Simulation summary

At the r2SCAN meta-GGA level, Ta₃NbC₂As₂ (space group P3m1) shows a N(E_F) of 0.30 per eV per atom.
At the r2SCAN meta-GGA level, Pd₂Cu₂Ag₂Au (space group C2/m) shows a N(E_F) of 0.28 per eV per atom.
According to r2SCAN meta-GGA, Nb₂Rh₃Ir₃ (space group Pmmm) has a N(E_F) of 0.39 per eV per atom.
According to r2SCAN meta-GGA, Zr₂NiSb (space group P2₁/m) has a N(E_F) of 0.73 per eV per atom.
At the r²SCAN+rVV10 level, Ge₄P₃ (space group R3̄m) shows a N(E_F) of 0.23 per eV per atom.
At the r2SCAN meta-GGA level, Mg₃In₁₃ (space group P4/mmm) shows a N(E_F) of 0.38 per eV per atom.
According to r2SCAN meta-GGA, Pd₃Au₂Ga (space group Cmmm) has a N(E_F) of 0.25 per eV per atom.
According to r2SCAN meta-GGA, La₂MnPt₃Sb₄ (space group P4̄m2) has a N(E_F) of 0.32 per eV per atom.
At the r2SCAN meta-GGA level, CaMgAgGa (space group F-43m) shows a N(E_F) of 0.47 per eV per atom.
According to r2SCAN meta-GGA, LiRh₃ (space group Imm2) has a N(E_F) of 0.80 per eV per atom.
According to r2SCAN meta-GGA, SmMgGa (space group P-62m) has a N(E_F) of 0.11 per eV per atom.
At the r2SCAN meta-GGA level, CoPdPt (space group C2/m) shows a N(E_F) of 0.78 per eV per atom.
At the r2SCAN meta-GGA level, La₂Zn₃InAl₄ (space group P4̄m2) shows a N(E_F) of 0.24 per eV per atom.
At the r2SCAN meta-GGA level, YPd₄In₂Al (space group R3̄m) shows a N(E_F) of 0.38 per eV per atom.
According to r2SCAN meta-GGA, Mg7InSn2 (space group I4/mmm) has a N(E_F) of 0.18 per eV per atom.
At the r2SCAN meta-GGA level, Y₄MgRuZn₂ (space group R3̄m) shows a N(E_F) of 0.58 per eV per atom.